* Cu2ZnAl2 in No. 59: HISS theoretical VBM–CBM gap 0.00 eV